Relaxed structures from a DFT study of the reaction BH3 → BH2* + H* (dissociative adsorption) on bare Cu(111)

They can include metastable forms and reference structures, such as a clean host or a free molecule. Learned potentials proposed many of the starting structures, and made any amorphous part.

A slab (BCu64H3), relaxed in r2SCAN+rVV10 with the first 32 atoms held:
68
Lattice="10.07 0 0 -5.035 8.7209 0 0 0 22.5" pbc="T T F"
Cu 0 1.454 6
Cu 2.518 1.454 6
Cu 5.035 1.454 6
Cu 7.553 1.454 6
Cu -1.259 3.634 6
Cu 1.259 3.634 6
Cu 3.776 3.634 6
Cu 6.294 3.634 6
Cu -2.517 5.814 6
Cu 0 5.814 6
Cu 2.517 5.814 6
Cu 5.035 5.814 6
Cu -3.776 7.994 6
Cu -1.259 7.994 6
Cu 1.259 7.994 6
Cu 3.776 7.994 6
Cu 1.259 0.727 8.056
Cu 3.776 0.727 8.056
Cu 6.294 0.727 8.056
Cu 8.811 0.727 8.056
Cu 0 2.907 8.056
Cu 2.517 2.907 8.056
Cu 5.035 2.907 8.056
Cu 7.552 2.907 8.056
Cu -1.259 5.087 8.056
Cu 1.259 5.087 8.056
Cu 3.776 5.087 8.056
Cu 6.294 5.087 8.056
Cu -2.518 7.267 8.056
Cu 0 7.267 8.056
Cu 2.518 7.267 8.056
Cu 5.035 7.267 8.056
Cu 2.513 0.002 10.094
Cu 5.031 0.002 10.085
Cu 7.542 0.001 10.085
Cu 10.06 0.002 10.095
Cu 1.251 2.185 10.097
Cu 3.772 2.184 10.094
Cu 6.287 2.195 10.114
Cu 8.8 2.183 10.094
Cu -0.008 4.368 10.094
Cu 2.511 4.368 10.095
Cu 5.034 4.369 10.125
Cu 7.539 4.369 10.126
Cu -1.275 6.54 10.113
Cu 1.252 6.549 10.085
Cu 3.778 6.54 10.115
Cu 6.286 6.538 10.125
Cu 5.019 1.441 12.12
Cu 7.552 1.44 12.122
Cu -0.008 1.458 12.137
Cu 2.508 1.458 12.136
Cu -1.233 3.618 12.114
Cu 1.25 3.638 12.138
Cu 3.733 3.619 12.113
Cu 0.011 5.821 12.121
Cu 2.491 5.821 12.122
Cu -3.785 8.038 12.113
Cu -1.256 8.013 12.12
Cu 1.251 7.999 12.129
Cu 3.757 8.014 12.122
Cu 6.287 3.597 12.202
Cu -2.49 5.838 12.202
Cu 4.992 5.84 12.202
B 6.282 5.092 13.702
H 6.277 3.901 14.049
H 5.246 5.685 14.042
H -2.762 5.686 14.066

A slab (BCu64H3), relaxed in r2SCAN+rVV10 with the first 32 atoms held:
68
Lattice="10.07 0 0 -5.035 8.7209 0 0 0 22.5" pbc="T T F"
Cu 0 1.454 6
Cu 2.518 1.454 6
Cu 5.035 1.454 6
Cu 7.552 1.454 6
Cu -1.259 3.634 6
Cu 1.259 3.634 6
Cu 3.776 3.634 6
Cu 6.294 3.634 6
Cu -2.518 5.814 6
Cu 0 5.814 6
Cu 2.518 5.814 6
Cu 5.035 5.814 6
Cu -3.776 7.994 6
Cu -1.259 7.994 6
Cu 1.259 7.994 6
Cu 3.776 7.994 6
Cu 1.259 0.727 8.056
Cu 3.776 0.727 8.056
Cu 6.294 0.727 8.056
Cu 8.811 0.727 8.056
Cu 0 2.907 8.056
Cu 2.518 2.907 8.056
Cu 5.035 2.907 8.056
Cu 7.552 2.907 8.056
Cu -1.259 5.087 8.056
Cu 1.259 5.087 8.056
Cu 3.776 5.087 8.056
Cu 6.294 5.087 8.056
Cu -2.518 7.267 8.056
Cu 0 7.267 8.056
Cu 2.518 7.267 8.056
Cu 5.035 7.267 8.056
Cu 2.512 0.002 10.094
Cu 5.031 0.002 10.085
Cu 7.541 0.002 10.085
Cu 10.06 0.002 10.095
Cu 1.251 2.185 10.097
Cu 3.772 2.184 10.095
Cu 6.286 2.195 10.114
Cu 8.8 2.184 10.094
Cu -0.009 4.368 10.094
Cu 2.511 4.368 10.095
Cu 5.034 4.368 10.125
Cu 7.539 4.368 10.124
Cu -1.275 6.54 10.113
Cu 1.251 6.55 10.085
Cu 3.778 6.54 10.114
Cu 6.286 6.538 10.125
Cu 5.018 1.442 12.12
Cu 7.551 1.441 12.12
Cu -0.009 1.459 12.137
Cu 2.507 1.459 12.136
Cu -1.234 3.619 12.112
Cu 1.249 3.639 12.137
Cu 3.732 3.62 12.113
Cu 0.01 5.821 12.12
Cu 2.49 5.821 12.121
Cu -3.786 8.039 12.113
Cu -1.258 8.014 12.12
Cu 1.249 7.999 12.128
Cu 3.756 8.015 12.121
Cu 6.285 3.6 12.201
Cu -2.493 5.838 12.201
Cu 4.99 5.84 12.2
B 6.282 5.094 13.704
H 6.281 3.903 14.051
H -2.759 5.687 14.057
H 5.25 5.687 14.051

A slab (BCu64H3), relaxed in r2SCAN+rVV10 with the first 32 atoms held:
68
Lattice="10.07 0 0 -5.035 8.7209 0 0 0 22.5" pbc="T T F"
Cu 0 1.454 6
Cu 2.518 1.454 6
Cu 5.035 1.454 6
Cu 7.553 1.454 6
Cu -1.259 3.634 6
Cu 1.259 3.634 6
Cu 3.776 3.634 6
Cu 6.294 3.634 6
Cu -2.517 5.814 6
Cu 0 5.814 6
Cu 2.517 5.814 6
Cu 5.035 5.814 6
Cu -3.776 7.994 6
Cu -1.259 7.994 6
Cu 1.259 7.994 6
Cu 3.776 7.994 6
Cu 1.259 0.727 8.056
Cu 3.776 0.727 8.056
Cu 6.294 0.727 8.056
Cu 8.811 0.727 8.056
Cu 0 2.907 8.056
Cu 2.517 2.907 8.056
Cu 5.035 2.907 8.056
Cu 7.552 2.907 8.056
Cu -1.259 5.087 8.056
Cu 1.259 5.087 8.056
Cu 3.776 5.087 8.056
Cu 6.294 5.087 8.056
Cu -2.518 7.267 8.056
Cu 0 7.267 8.056
Cu 2.518 7.267 8.056
Cu 5.035 7.267 8.056
Cu 2.518 0.002 10.09
Cu 5.032 0.003 10.094
Cu 7.541 0.023 10.109
Cu 10.061 0.006 10.098
Cu 1.255 2.189 10.099
Cu 3.769 2.187 10.093
Cu 6.283 2.192 10.097
Cu 8.802 2.185 10.092
Cu -0.024 4.355 10.122
Cu 2.516 4.363 10.097
Cu 5.046 4.365 10.119
Cu 7.537 4.361 10.101
Cu -1.265 6.54 10.097
Cu 1.262 6.537 10.1
Cu 3.777 6.538 10.113
Cu 6.274 6.541 10.117
Cu 5.013 1.424 12.118
Cu 0.006 1.459 12.128
Cu 2.507 1.456 12.126
Cu 1.254 3.636 12.133
Cu -2.503 5.839 12.126
Cu -0.006 5.815 12.134
Cu -3.775 8.028 12.12
Cu -1.263 7.996 12.133
Cu 1.254 7.993 12.13
Cu 3.76 8.024 12.114
Cu 7.543 1.461 12.176
Cu -1.274 3.633 12.184
Cu 3.768 3.622 12.163
Cu 2.498 5.809 12.152
Cu 5.036 5.86 12.205
Cu 6.267 3.636 12.26
H 7.56 2.89 13.135
B 4.865 4.508 13.673
H 4.969 5.748 13.928
H 4.773 3.913 14.703

A slab (BCu64H3), relaxed in r2SCAN+rVV10 with the first 32 atoms held:
68
Lattice="10.07 0 0 -5.035 8.7209 0 0 0 22.5" pbc="T T F"
Cu 0 1.454 6
Cu 2.518 1.454 6
Cu 5.035 1.454 6
Cu 7.553 1.454 6
Cu -1.259 3.634 6
Cu 1.259 3.634 6
Cu 3.776 3.634 6
Cu 6.294 3.634 6
Cu -2.517 5.814 6
Cu 0 5.814 6
Cu 2.517 5.814 6
Cu 5.035 5.814 6
Cu -3.776 7.994 6
Cu -1.259 7.994 6
Cu 1.259 7.994 6
Cu 3.776 7.994 6
Cu 1.259 0.727 8.056
Cu 3.776 0.727 8.056
Cu 6.294 0.727 8.056
Cu 8.811 0.727 8.056
Cu 0 2.907 8.056
Cu 2.517 2.907 8.056
Cu 5.035 2.907 8.056
Cu 7.552 2.907 8.056
Cu -1.259 5.087 8.056
Cu 1.259 5.087 8.056
Cu 3.776 5.087 8.056
Cu 6.294 5.087 8.056
Cu -2.518 7.267 8.056
Cu 0 7.267 8.056
Cu 2.518 7.267 8.056
Cu 5.035 7.267 8.056
Cu 5.036 0.005 10.088
Cu 7.547 0.021 10.111
Cu 1.251 2.183 10.099
Cu 3.77 2.184 10.099
Cu 6.287 2.197 10.102
Cu 8.804 2.181 10.085
Cu -2.524 4.372 10.109
Cu -0.024 4.355 10.119
Cu 2.514 4.369 10.095
Cu 5.043 4.351 10.111
Cu -3.777 6.541 10.1
Cu -1.274 6.539 10.117
Cu 1.254 6.549 10.082
Cu 3.774 6.535 10.094
Cu -2.53 8.719 10.109
Cu 5.027 8.717 10.096
Cu 0.003 1.445 12.122
Cu 2.503 1.457 12.137
Cu 5.013 1.458 12.119
Cu 1.25 3.635 12.134
Cu 3.748 3.627 12.125
Cu 0.017 5.818 12.117
Cu 2.5 5.818 12.121
Cu -1.246 8.03 12.122
Cu 1.254 7.999 12.128
Cu 3.761 7.991 12.128
Cu 7.541 1.453 12.172
Cu -1.258 3.612 12.172
Cu 5.007 5.813 12.157
Cu -2.485 5.874 12.192
Cu -3.803 8.005 12.154
Cu 6.272 3.66 12.258
H 7.539 2.868 13.118
B 6.307 5.357 13.663
H -2.594 5.771 13.918
H 5.737 5.172 14.697

A slab (BCu64H3), relaxed in r2SCAN+rVV10 with the first 32 atoms held:
68
Lattice="10.07 0 0 -5.035 8.7209 0 0 0 22.5" pbc="T T F"
Cu 0 1.454 6
Cu 2.518 1.454 6
Cu 5.035 1.454 6
Cu 7.553 1.454 6
Cu -1.259 3.634 6
Cu 1.259 3.634 6
Cu 3.776 3.634 6
Cu 6.294 3.634 6
Cu -2.517 5.814 6
Cu 0 5.814 6
Cu 2.517 5.814 6
Cu 5.035 5.814 6
Cu -3.776 7.994 6
Cu -1.259 7.994 6
Cu 1.259 7.994 6
Cu 3.776 7.994 6
Cu 1.259 0.727 8.056
Cu 3.776 0.727 8.056
Cu 6.294 0.727 8.056
Cu 8.811 0.727 8.056
Cu 0 2.907 8.056
Cu 2.517 2.907 8.056
Cu 5.035 2.907 8.056
Cu 7.552 2.907 8.056
Cu -1.259 5.087 8.056
Cu 1.259 5.087 8.056
Cu 3.776 5.087 8.056
Cu 6.294 5.087 8.056
Cu -2.518 7.267 8.056
Cu 0 7.267 8.056
Cu 2.518 7.267 8.056
Cu 5.035 7.267 8.056
Cu 2.513 0.002 10.101
Cu 5.031 0.014 10.111
Cu 7.542 0.015 10.108
Cu 10.059 0.001 10.087
Cu 1.253 2.184 10.095
Cu 3.783 2.184 10.112
Cu 6.288 2.194 10.084
Cu 8.796 2.191 10.132
Cu -0.009 4.359 10.109
Cu 2.516 4.368 10.087
Cu 5.048 4.357 10.12
Cu 7.547 4.351 10.116
Cu -3.779 6.544 10.094
Cu -1.27 6.543 10.097
Cu 1.246 6.542 10.1
Cu 3.77 6.543 10.092
Cu 0.006 1.436 12.117
Cu 2.515 1.453 12.135
Cu 1.286 3.631 12.117
Cu 3.759 3.65 12.127
Cu 2.506 5.82 12.129
Cu 5.007 5.832 12.124
Cu -3.789 8.005 12.123
Cu -1.276 7.997 12.131
Cu 1.246 7.978 12.134
Cu 3.766 7.999 12.128
Cu 7.52 1.435 12.181
Cu 5.024 1.463 12.179
Cu -1.205 3.628 12.199
Cu -2.546 5.825 12.16
Cu -0.012 5.836 12.151
Cu 6.301 3.651 12.268
H 6.245 2.166 13.144
B -2.283 4.475 13.675
H -1.326 3.696 13.941
H -2.755 4.872 14.697

A slab (BCu64H3), relaxed in r2SCAN+rVV10 with the first 32 atoms held:
68
Lattice="10.07 0 0 -5.035 8.7209 0 0 0 22.5" pbc="T T F"
Cu 0 1.454 6
Cu 2.518 1.454 6
Cu 5.035 1.454 6
Cu 7.552 1.454 6
Cu -1.259 3.634 6
Cu 1.259 3.634 6
Cu 3.776 3.634 6
Cu 6.294 3.634 6
Cu -2.518 5.814 6
Cu 0 5.814 6
Cu 2.518 5.814 6
Cu 5.035 5.814 6
Cu -3.776 7.994 6
Cu -1.259 7.994 6
Cu 1.259 7.994 6
Cu 3.776 7.994 6
Cu 1.259 0.727 8.056
Cu 3.776 0.727 8.056
Cu 6.294 0.727 8.056
Cu 8.811 0.727 8.056
Cu 0 2.907 8.056
Cu 2.518 2.907 8.056
Cu 5.035 2.907 8.056
Cu 7.552 2.907 8.056
Cu -1.259 5.087 8.056
Cu 1.259 5.087 8.056
Cu 3.776 5.087 8.056
Cu 6.294 5.087 8.056
Cu -2.518 7.267 8.056
Cu 0 7.267 8.056
Cu 2.518 7.267 8.056
Cu 5.035 7.267 8.056
Cu 2.514 0.006 10.101
Cu 5.028 0.002 10.087
Cu 7.542 0.01 10.103
Cu 10.057 0.002 10.103
Cu 1.254 2.19 10.09
Cu 3.779 2.177 10.103
Cu 6.293 2.198 10.131
Cu 8.79 2.175 10.12
Cu -0.001 4.368 10.088
Cu 2.513 4.369 10.096
Cu 5.028 4.36 10.091
Cu 7.544 4.36 10.098
Cu -1.28 6.536 10.121
Cu 3.785 6.535 10.116
Cu 6.285 6.545 10.092
Cu 1.251 6.558 10.099
Cu 0.02 1.464 12.122
Cu 2.506 1.46 12.128
Cu 1.256 3.645 12.132
Cu 3.748 3.629 12.12
Cu -1.234 3.654 12.11
Cu -0.008 5.821 12.125
Cu 2.503 5.823 12.127
Cu -3.788 8.015 12.127
Cu -1.289 7.99 12.129
Cu 3.772 7.985 12.134
Cu 5.014 1.454 12.174
Cu 7.583 1.48 12.208
Cu 6.272 3.647 12.2
Cu -2.532 5.815 12.186
Cu 5.023 5.816 12.184
Cu 1.236 8.002 12.178
H 6.276 5.101 13.126
B 6.351 0.809 13.645
H 7.457 1.372 13.923
H 5.799 0.535 14.668
